Formula; Case; Theory; Remark; Adsorption energy before reaction (negative if bound) [eV]
hydroxylated α-cristobalite SiO₂(101) with 4.9 single silanols per nm²; "reaction O-AlEt2* + OH → O-AlEt(OH)* + Et (ligand's substitution by a radical; following O-H* + AlEt3 → O-AlEt2* + C2H6; the grafted Al is bonded to one O and one OH of the surface), surface cell area 1.63 nm²"; r2SCAN+rVV10; "not checked against measurements; the surface has already gained unpaired spins"; -2.79